[r2SCAN] tetragonal ScTc2 in No. 139: shear modulus G = 107 GPa, Young's modulus E = 269 GPa
[r2SCAN] hexagonal Sb3Ti5 in No. 193: shear modulus G = 26 GPa, Young's modulus E = 72 GPa
[r2SCAN] tetragonal Ru3SnTa2TiW3 in No. 129: shear modulus G = 120 GPa, Young's modulus E = 311 GPa
[r2SCAN+rVV10] Be2TeSe in P-4m2: shear modulus G = 49 GPa, Young's modulus E = 119 GPa
[r2SCAN] rhombohedral NaS4Sn2 in No. 166: shear modulus G = 14 GPa, Young's modulus E = 35 GPa
[r2SCAN] monoclinic Ga4O8Si in No. 12: shear modulus G = 89 GPa, Young's modulus E = 231 GPa
[r2SCAN+rVV10] tetragonal Ba10Te24Th in No. 89: shear modulus G = 18 GPa, Young's modulus E = 46 GPa
[r2SCAN] hexagonal GaO2Pd in No. 194: shear modulus G = 80 GPa, Young's modulus E = 210 GPa
[r2SCAN] cubic Co6MnTa in No. 225: shear modulus G = 57 GPa, Young's modulus E = 156 GPa
[r2SCAN+U] tetragonal molybdenum(IV) oxide in No. 87: shear modulus G = 32 GPa, Young's modulus E = 89 GPa
[r2SCAN] monoclinic CaMgN in No. 12: shear modulus G = 23 GPa, Young's modulus E = 59 GPa
[r2SCAN] orthorhombic Ga3In2NO6 in No. 44: shear modulus G = 55 GPa, Young's modulus E = 138 GPa
[r2SCAN] Be4TeO7 in P63mc: shear modulus G = 124 GPa, Young's modulus E = 309 GPa
[r2SCAN+rVV10] rhombohedral N3SY4 in No. 166: shear modulus G = 104 GPa, Young's modulus E = 252 GPa
[r2SCAN] tetragonal Mo2Si6Ta in No. 139: shear modulus G = 177 GPa, Young's modulus E = 415 GPa
[r2SCAN+rVV10] hexagonal Li4P2Zn in No. 186: shear modulus G = 45 GPa, Young's modulus E = 105 GPa